First-principles data

compound	space group	case	functional	remark	result
Ru atom dissolved interstitially in amorphous MgAl2O4	-	charge 0 e, most stable site in each amorphous cell, cell-averaged	DD-PBE0 on r2SCAN geometries	not checked against measurements; a learned potential made the glass	insertion energy relative to an isolated Ru atom -1.18 eV
the gas-phase protolysis RhCl(CO)2 + CH3C(O)OH → Rh(CH3C(O)O)(CO)2 + HCl	-	-	transition-state theory with Eckart tunneling on PBE0-D3(BJ)//ωB97X-D3(BJ)	the same calculation in ωB97M-V missed its lab check on rates; overstated, as the saddle lies below the reactants	log10(k∞/cm³ molecule⁻¹ s⁻¹) at 100 °C -12.8; log10(k∞/cm³ molecule⁻¹ s⁻¹) at 200 °C -13.3; log10(k∞/cm³ molecule⁻¹ s⁻¹) at 300 °C -13.6; log10(k∞/cm³ molecule⁻¹ s⁻¹) at 400 °C -13.8
monoclinic HfO2	P21/c	Tc substituting for Hf, charge +1, spin 1, about C1 symmetry, nucleus: Hf with 7 O at 2.03 to 2.24 Å, 3.41 Å from the atom with the most spin	DD-PBE0 on HSE06 geometries	hardly checked against measurements for such a metal; the isotropic part lacks core polarization	¹⁷⁷Hf Fermi contact hyperfine interaction 8.71 MHz; ¹⁷⁷Hf anisotropic hyperfine parameter b (A∥ = a + 2b) 0.63 MHz
amorphous form of Ga2O3	-	H atom (of a hydroxyl; nearest O at 0.963 and 2.44 Å; its O has Ga at 1.91 Å (which has 3 O), Ga at 2.00 Å (5 O)) at interstitial H (charge -1; as a hydroxyl; nearest metals Ga at 2.5 Å, Ga at 2.6 Å, Ga at 3.1 Å, Ga at 3.1 Å and Ga at 3.2 Å)	DFT (r2SCAN)	such values missed their lab check, which had only other elements; a learned potential made the glass; metals trap two of the electrons; includes a lasting rearrangement of the glass	C_Q(²H) 0.306 MHz; EFG asymmetry parameter η 0.04
a-InGaZnO (In:Ga:Zn = 2:1:2)	-	In atom (bonded to 5 O; 2.91 Å from the defect) at an O vacancy (charge 0; the missing O was bonded to 1 In, 1 Ga and 1 Zn; nearest metals Ga at 1.7 Å, Zn at 1.8 Å, Zn at 2.6 Å, In at 2.9 Å and Ga at 3.7 Å)	DFT (r2SCAN)	not checked against measurements; a learned potential made the glass; with the core hole its sign may differ	initial-state In 1s core-level binding energy shift relative to the In average in the defect-free film 0.48 eV; initial-state indium 1s core-electron binding energy minus that of the same atom without the defect 0.03 eV
vacancy-compensated Y-doped Pca2₁ HfO2, Y on 6.25% of cation sites and vacancies on 1.56% of O sites	-	lattice-matched to the polar phase's (001) plane under -2% biaxial strain, own minimum-energy orientation, cation disorder from a single Hf30Y2O63 SQS	HSE06 on r2SCAN+rVV10 geometries	not checked against measurements	theoretical energy gap (counting any defect levels) 4.98 eV
amorphous Al2O3 on an amorphous In3GaZn2O8 substrate	-	In atom (bonded to 5 O at 2.00 to 2.36 Å; 2.2 Å from the defect's centre; 0.2 Å into the amorphous Al2O3 from the interface) at an O vacancy (charge +2; 1.1 Å into the amorphous In3GaZn2O8 from the interface) in a stack	PBEsol ΔSCF on HSE06 geometries	atoms' shifts narrowly missed their lab check; one small model of the interface; includes a wider rearrangement of the stack	ΔBE (In 3d, same atom, with defect minus without) 0.71 eV; initial-state contribution to the In 3d core-level shift relative to the same atom without the defect 0.77 eV; final-state component of the In 3d CLS vs. the same atom in the defect-free cell -0.06 eV
amorphous In-Zn oxide (In:Zn = 1:2)	-	Zn atom (bonded to 5 O; 3.56 Å from the defect) at interstitial H (charge -1; as a hydroxyl; nearest metals In at 2.5 Å, In at 2.6 Å, In at 2.8 Å, In at 2.9 Å and In at 3.3 Å)	DFT (r2SCAN)	not checked against measurements; a learned potential made the glass; metals trap two of the electrons, and in HSE06 such forms are almost never as stable as charge +1; includes a lasting rearrangement of the glass; without the cell's charged background, about 0.2 eV higher per unit of positive charge; with the core hole its sign may differ	initial-state Zn 1s core-level binding energy shift relative to the Zn average in the defect-free film -0.15 eV; initial-state zinc 1s core-electron binding energy minus that of the same atom without the defect 0.10 eV
bare Co(0001) surface	-	Si atom (bonded to H and 3 N) of intact adsorbed SiH(NMe2)3, areal coverage of 1.19 per square nanometer	r2SCAN ΔSCF on r2SCAN+rVV10 geometries	its lab check passed, but had no case like this; at best metastable, as a reacted form is lower	Si 2p3/2 core-level binding energy relative to EF (calibrated against one experimental peak) 101.22 eV
bixbyite In2O3	-	F_i-Zn_In associate, lowest-energy structure taken separately for each charge	DD-r2SCAN	the pair may not be bound; not checked against measurements	trace of the relaxation volume tensor for q = -2, EF at the VBM 3.8 Å³; relaxation volume in charge state -2 with the Fermi level at the conduction band minimum -7.6 Å³; (dE_f/dε_∥)_min over orientations, (001) biaxial strain, tension positive, q = -2, EF = E_VBM -50 meV/%; (dE_f/dε_∥)_max over orientations, (001) biaxial strain, tension positive, q = -2, EF = E_VBM -37 meV/%; minimum ∂E_form/∂ε over orientations, uniaxial tension along [110] with lateral relaxation, charge state -2, Fermi level at Ev -40 meV/%; upper limit over orientations of the formation energy vs. tensile strain slope, uniaxial stress along [110], charge -2, Fermi energy at the valence band edge 14 meV/%
hydroxylated m-ZrO2(001) slab with 7.5 bridge-bonded OH per nm² of surface	-	Al atom (in AlCl2; bonded to 2 Cl, and to 3 O of the surface) of the adsorbed product of the step O-H* + AlCl3 → O-AlCl2* + HCl, areal coverage of 0.93 per square nanometer	r2SCAN ΔSCF on r2SCAN+rVV10 geometries	not checked against measurements; the product may have lower forms	XPS chemical shift of Al 2p3/2 vs. Al bonded to 3 Cl in AlCl3(g) -3.46 eV; initial-state term of ΔEB(Al 2p3/2) relative to Al attached to 3 Cl in AlCl3 gas -2.11 eV; core-hole screening part of the Al 2p3/2 CLS relative to Al coordinated to 3 Cl in an isolated AlCl3 molecule -1.35 eV
α-Al2O3	-	Nb_Al center, charge 0, spin 1, about C3 symmetry, nucleus: Nb with 6 O at 2.04 to 2.13 Å, part of the defect and with the most spin	PBEsol on HSE06 geometries	transition-metal guests' couplings missed their lab check; the orbital term is left out, and may be large	dipolar ⁹³Nb hyperfine coupling T (A∥ = A_iso + 2T) -40.9 MHz
a-Si2N2O surface model with a mixed termination of NH2 at 1.7/nm², OH at 3.4/nm² and NH at 3.4/nm²	-	band of the bend of OH bonded to Si (mixed with the rock of NH2 bonded to Si; antisymmetric Si-N stretch of NH bonded to two Si; the 3rd highest in wavenumber of 3 such; one mode per cell), cell covering 1.2 square nanometres	r2SCAN+rVV10	one small patch, and a learned potential made the glass	fraction of the band's vibrational character from the assigned motion 39 %
unsupported w-GaN(0001) film (P6_3mc, 7 cation layers)	-	2×2 cell, 3 OH⁻ on the positive face and 3 H⁺ on the negative face, 1 In substituting Ga per 35 Å² cell, dopants in the outermost cation layer of the positive face	PBEsol on r2SCAN+rVV10 geometries	not checked against measurements	solution energy (taking up wurtzite InN and giving off wurtzite GaN) -0.751 eV per In
alpha-quartz SiO2	P3221	Ge on Si's site next to interstitial Na, net spin 0 μB at charge +1 and 1 μB at charge 0, in a metastable form at charge 0	DFT (r2SCAN)	one charge is never the lowest (negative U)	offset ΔQ of the potential energy curve minima for charge states +1 and 0 5.01 amu^½ Å; largest shift in atomic position between the relaxed +1 and 0 charge states 0.45 Å
H interstitial in amorphous In-Ga-Zn-O (In:Ga:Zn = 2:3:1)	-	site average	DD-PBE0 + transition-state theory with r2SCAN prefactors	a learned potential made the glass; not checked against measurements; in r2SCAN it would probably ionise first at some sites	log10 of the jump rate in Hz at 100 °C, lowest-barrier H hop between metal neighbours, charge state -1 0.8
amorphous Ga-Zn oxide (Ga:Zn = 2:1)	-	O atom (of a hydroxyl; neighbours Ga at 1.89 Å (which has 4 O), Zn at 2.09 Å (4 O), Zn at 2.45 Å (5 O); H at 0.990 Å; 0.99 Å from the defect) at interstitial H (charge -1; as a hydroxyl; nearest metals Ga at 2.2 Å, Ga at 2.2 Å, Zn at 2.4 Å, Ga at 2.9 Å and Ga at 3.1 Å)	DFT (r2SCAN)	not checked against measurements; a learned potential made the glass; metals trap two of the electrons; without the cell's charged background, about 0.2 eV higher per unit of positive charge; with the core hole its sign may differ	initial-state O 1s core-level binding energy shift relative to the O average in the defect-free film 0.45 eV; initial-state oxygen 1s core-electron binding energy minus that of the same atom without the defect 0.71 eV
rhombohedral LaAlO3	R-3c	Re on Al's site	hybrid DFT (HSE06)	-	zero-phonon energy for electron capture at a centre of charge +2 3.15 eV; E_rel (e⁻ capture at q = +2) 0.99 eV; average phonon energy ⟨ħω⟩ for electron trapping at a defect of charge +2 91 meV; Huang–Rhys factor S (lower bound, electron capture, q = +2) 10.9; classical energy barrier to non-radiative electron capture by the defect in charge state +2 1.17 eV; PL peak position for radiative electron capture by the +2 charge state 2.15 eV
4H-SiC	-	chromium diffusing interstitially, path: the lowest for long-range travel within one plane, charge +1	DFT (r2SCAN)	a change of spin could lower the barrier; the supercell may bias an open shell's anisotropy; a doubtful electronic state; not checked against measurements	diffusion barrier at -1.5% volume change under isotropic (hydrostatic) strain 3.406 eV; diffusion barrier at +1.5% volume change under isotropic (hydrostatic) strain 3.045 eV; hopping barrier for (001) biaxial strain of -2% 3.136 eV; Em under [100] uniaxial stress at -1% strain (most favourable orientation) 3.189 eV
clean tungsten (110) surface	-	ordered monolayer of the carboxylic acid C12H25NO2 (R-COOH → RCOO* + ½ H2, R = 11-aminoundecyl), surface density 4.04 molecules per nm², 2 in each cell	r2SCAN+rVV10 on rev-vdW-DF2 geometries	not checked against measurements	work function of the bare surface 5.02 eV
amorphous oxide of In and Ga in the atomic ratio 1:1	-	In atom (with a share of the trapped electrons; neighbours O at 2.10, 2.18, 2.29, 2.35 and 2.39 Å; nearest metal In at 2.79 Å; 2.73 Å from the defect) at interstitial H (charge -1; as a hydroxyl; nearest metals Ga at 2.3 Å, Ga at 2.6 Å, In at 2.6 Å, Ga at 2.7 Å and In at 2.7 Å)	r2SCAN ΔSCF	not checked against measurements; a learned potential made the glass; metals trap two of the electrons, and in HSE06 such forms are almost never as stable as charge +1; includes a lasting rearrangement of the glass; without the cell's charged background, about 0.2 eV higher per unit of positive charge	In 3d core-level binding energy shift relative to the In average in the defect-free film -0.30 eV
CuAu-I ordered InGaAs2	-	Re_Ga center, ordered alloy, lowest-energy configuration for each charge state	DD-r2SCAN	not checked against measurements	P_min (q = 0), lowest principal value of the elastic dipole tensor Pij (P > 0 for expansion) -0.7 eV; intermediate eigenvalue of the elastic dipole tensor in charge state 0 (positive for lattice expansion) -0.7 eV; maximum eigenvalue of the elastic dipole tensor Pij for q = 0 (positive = expansive) -0.5 eV
amorphous oxide of In and Zn in the atomic ratio 5:1	-	In atom (with a share of the trapped electrons; neighbours O at 2.05, 2.06 and 2.19 Å; nearest metal In at 2.82 Å; 2.88 Å from the defect) at an O vacancy holding one H (charge -1; as H on metal; the missing O was bonded to 3 In; nearest metals In at 1.7 Å, In at 2.0 Å, In at 2.3 Å, In at 2.9 Å and Zn at 3.4 Å)	HSE06 on r2SCAN geometries	such values missed their lab check, which had only other elements; a learned potential made the glass; the structure isn't a minimum in HSE06; it may ionize in a larger cell; metals trap two of the electrons, and in HSE06 such forms are almost never as stable as charge +1; the sign means little, as η is near 1	C_Q(¹¹⁵In) 313 MHz; EFG asymmetry parameter η 0.95
Ni2Al3	P-3m1, no. 164	Mg solute, rich limits from the elemental reference phases or the onset of spontaneous vacancy formation, neglecting secondary compound phases	optB86b-vdW on r2SCAN geometries	the same calculation in r2SCAN missed its lab check; this route is in doubt	equilibrium Ea for Ni-vacancy-assisted diffusion from the ground-state site, Ni-rich 6.37 eV; Q (V_Al mechanism, equilibrium, Ni-rich, from the most stable site) 2.51 eV; Q (V_Ni mechanism, equilibrium, Al-rich, from the most stable site) 2.25 eV; equilibrium Ea for Al-vacancy-assisted diffusion from the ground-state site, Al-rich 3.54 eV
the reaction Ru(Me-amd)2(CO)2* → Ru(CH3NC(CH3)NCH2)(Me-amd)(CO)2* + H* on Al-terminated RuAl(100) precovered with 1.9 CH3CH(CH2)CH3 per nm²	-	1.61 nm² cell, Me-amd: N,N'-dimethylacetamidinate	harmonic transition-state theory on RPBE//rev-vdW-DF2	may be too fast, as any rise to the separated fragments isn't counted; the reactant is unbound in this method, so this means little	200 °C forward rate constant, log10(k/s⁻¹) 0.6; 300 °C forward rate constant, log10(k/s⁻¹) 2.7; 400 °C forward rate constant, log10(k/s⁻¹) 4.2
clean (10-10)-oriented GaN surface	-	C atom (in C4H13N2Si; bonded to 3 H and N; C-N 1.49 Å; one of 2 alike) of reacted SiH(NMe2)3 (split into C4H13N2Si (on Ga and N) and C2H6N (on Ga)), areal coverage of 1.01 per square nanometer	PBEsol ΔSCF on r2SCAN+rVV10 geometries	its lab check passed, but had no case like this; other products may be lower	EB(C 1s) (adsorbate-free surface E_vac = 0, calibrated to one experimental line) 290.98 eV
a-InGaZnO (In:Ga:Zn = 5:1:6)	-	In atom (with a share of the trapped electrons; neighbours O at 2.10, 2.14 and 2.22 Å; nearest metal In at 2.98 Å; 3.08 Å from the defect) at interstitial H (charge -1; as a hydroxyl; nearest metals In at 2.6 Å, In at 2.6 Å, In at 2.6 Å, Ga at 2.7 Å and Zn at 2.9 Å)	DFT (r2SCAN)	not checked against measurements; a learned potential made the glass; it may ionize in a larger cell; metals trap two of the electrons, and in HSE06 such forms are almost never as stable as charge +1; includes a lasting rearrangement of the glass; without the cell's charged background, about 0.2 eV higher per unit of positive charge; with the core hole its sign may differ	initial-state In 1s core-level binding energy shift relative to the In average in the defect-free film 0.07 eV; initial-state indium 1s core-electron binding energy minus that of the same atom without the defect -0.04 eV
[Cd(C5H7O2)(OH)(H2O)2] species in an aqueous medium	-	distorted trigonal bipyramidal, singlet, ligand bound by 2 carbonyl O; ligand, in any protonation state: acetylacetonate	ωB97M-V/SMD//B3LYP-D4 with no outer waters	-	lowest Wiberg bond order from Cd to the ligand's carbonyl O 0.12; highest Wiberg bond order from Cd to the ligand's carbonyl O 0.14; Wiberg bond index (WBI) between Cd and the hydroxo ligand 0.28; WBI_min(Cd–OH2) 0.07; Cd–H₂O Wiberg bond order (highest value) 0.08
Si2H6* dissociating to SiH3SiH2* + H* on Rh(111) at 2.5 Me-amd/nm²	-	1.57 nm² cell, Me-amd: N,N'-dimethylacetamidinate	harmonic transition-state theory on rev-vdW-DF2	this method missed its lab check on clean surfaces' barriers; an adsorbate has partly split; the saddle has no imaginary mode on a rigid slab; the saddle is mainly another motion than the bond's breaking; further bonds break past the saddle	log10 of the reverse rate constant in s⁻¹ at 300 °C, per site at unit coverages -26.1
an O vacancy near the interface of SiO2 on Si(110)	-	2.4 Å into the amorphous SiO2 from interface 1, at a site bonded to 2 Si	hybrid DFT (HSE06)	one site in one model; one charge is only metastable; this method missed its lab check	thermodynamic transition level ε(+1/0) relative to the Si valence band maximum -2.28 eV; E_CBM(Si) − ε(+1/0) 3.41 eV; Fermi level above the amorphous SiO2 VBM at which charge states +1 and 0 have equal formation energy 1.26 eV; thermodynamic transition level (+1/0), energy below the conduction band minimum of amorphous SiO2 6.22 eV
Mg at the Rh/β-Si3N4 coincidence phase boundary, (111) plane of Rh against (0001) plane of β-Si3N4	-	Rh replaced by a solute atom 0.8 Å from the interface, coverage one solute per 1.56 nm², 25 and 3 surface cells matched, relative rotation 30°, Si3N4 strained 2% and 2%	DFT (r2SCAN)	not checked against measurements; an idealized interface, with no sites tried inside the Si3N4	segregation energy relative to a substitutional site in bulk Rh (negative = favorable segregation) -0.58 eV
Mo(110), with half a layer of O in threefold hollows (2×1)	-	O atom (in C12H10Co2O6; bonded to C, and to 2 Mo of the surface) of reacted dicobalt hexacarbonyl tert-butylacetylene (rearranged), coverage 0.55 per nm²	r2SCAN+rVV10	other products may be lower	r(O-C) 1.32 Å; length of the shortest bond from oxygen to surface molybdenum 2.11 Å; longest adsorbate–surface O–Mo bond 2.25 Å; Δz above the uppermost heavy atom of the adsorbate-free surface 0.6 Å